[DFT (r2SCAN)] cubic GaV4S8: mean on site force constant (Ga) = 181 N/m, mean on site force constant (V) = 201 N/m, mean on site force constant (S) = 158 N/m
[DFT (r2SCAN)] alpha-Y2NCl3: mean on site force constant (Y) = 178 N/m, mean on site force constant (N) = 208 N/m, mean on site force constant (Cl) = 66 N/m
[r2SCAN+rVV10] As2 Br12 Cs5 in R-3m: mean on site force constant (Cs) = 25 N/m, mean on site force constant (As) = 121 N/m, mean on site force constant (Br) = 44 N/m
[DFT (r2SCAN)] F12 Hf3 O1 Rb2 in R-3m: mean on site force constant (Rb) = 44 N/m, mean on site force constant (Hf) = 444 N/m, mean on site force constant (O) = 292 N/m, mean on site force constant (F) = 131 N/m
[r2SCAN+U] Mn2(PO4)Cl in Pna21: mean on site force constant (Mn) = 123 N/m, mean on site force constant (P) = 1002 N/m, mean on site force constant (O) = 329 N/m, mean on site force constant (Cl) = 63 N/m
[DFT (r2SCAN)] As3 Mn1 S6 Tl1 in P31c: mean on site force constant (Tl) = 23 N/m, mean on site force constant (Mn) = 62 N/m, mean on site force constant (As) = 176 N/m, mean on site force constant (S) = 115 N/m
[r2SCAN+rVV10] Mn3 Rb2 Se4 in Ibam: mean on site force constant (Rb) = 26 N/m, mean on site force constant (Mn) = 110 N/m, mean on site force constant (Se) = 100 N/m
[DFT (r2SCAN)] antifluorite diiridium phosphide: mean on site force constant (Ir) = 257 N/m, mean on site force constant (P) = 214 N/m
[r2SCAN+U] Al1 Mn1 O5 Sr2 in Ima2: mean on site force constant (Sr) = 137 N/m, mean on site force constant (Mn) = 284 N/m, mean on site force constant (Al) = 452 N/m, mean on site force constant (O) = 196 N/m
[DFT (r2SCAN)] MnGeO in Imm2: mean on site force constant (Mn) = 129 N/m, mean on site force constant (Ge) = 76 N/m, mean on site force constant (O) = 110 N/m
[DFT (r2SCAN)] Cd1 S2 Zn1 in Pmc2_1: mean on site force constant (Cd) = 100 N/m, mean on site force constant (Zn) = 103 N/m, mean on site force constant (S) = 138 N/m
[DFT (r2SCAN)] half-Heusler YPdSb: mean on site force constant (Y) = 129 N/m, mean on site force constant (Pd) = 92 N/m, mean on site force constant (Sb) = 123 N/m
[r2SCAN+rVV10] Cs1 Cu1 Np1 S3 in Cmcm: mean on site force constant (Cs) = 34 N/m, mean on site force constant (Cu) = 77 N/m, mean on site force constant (Np) = 213 N/m, mean on site force constant (S) = 112 N/m
[DFT (r2SCAN)] C2 Ca1 O6 Sr1 in Pmc2_1: mean on site force constant (Sr) = 113 N/m, mean on site force constant (Ca) = 122 N/m, mean on site force constant (C) = 899 N/m, mean on site force constant (O) = 386 N/m
[DFT (r2SCAN)] Ca1 F4 Pd1 in I4/mcm: mean on site force constant (Ca) = 124 N/m, mean on site force constant (Pd) = 367 N/m, mean on site force constant (F) = 119 N/m
[r2SCAN+rVV10] Ag2HgGeTe3Se in Cm: mean on site force constant (Ag) = 56 N/m, mean on site force constant (Hg) = 56 N/m, mean on site force constant (Ge) = 159 N/m, mean on site force constant (Te) = 109 N/m, mean on site force constant (Se) = 112 N/m
[DFT (r2SCAN)] barium aluminum tantalate in Fm-3m: mean on site force constant (Ba) = 157 N/m, mean on site force constant (Al) = 204 N/m, mean on site force constant (Ta) = 487 N/m, mean on site force constant (O) = 191 N/m
[r2SCAN+U] A-site-ordered perovskite LaCu3Fe4O12: mean on site force constant (La) = 199 N/m, mean on site force constant (Cu) = 353 N/m, mean on site force constant (Fe) = 223 N/m, mean on site force constant (O) = 198 N/m
[DFT (r2SCAN)] calcium indate in Fd-3m: mean on site force constant (Ca) = 159 N/m, mean on site force constant (In) = 261 N/m, mean on site force constant (O) = 168 N/m
[r2SCAN+U] Sr2Ni(SeO3)3 in P-1: mean on site force constant (Sr) = 99 N/m, mean on site force constant (Ni) = 179 N/m, mean on site force constant (Se) = 571 N/m, mean on site force constant (O) = 224 N/m
[DFT (r2SCAN)] Ag1 Bi1 O6 Sr2 in P2_1/c: mean on site force constant (Ag) = 372 N/m, mean on site force constant (Sr) = 114 N/m, mean on site force constant (Bi) = 436 N/m, mean on site force constant (O) = 163 N/m
[DFT (r2SCAN)] Ba1 Cu1 F4 in Cmc2_1: mean on site force constant (Ba) = 88 N/m, mean on site force constant (Cu) = 258 N/m, mean on site force constant (F) = 91 N/m
[r2SCAN+U] manganese(II) fluoride in Pa-3: mean on site force constant (Mn) = 150 N/m, mean on site force constant (F) = 92 N/m
[r2SCAN+U+rVV10] molybdenum pentoxide in Pmmn: mean on site force constant (Mo) = 628 N/m, mean on site force constant (O) = 255 N/m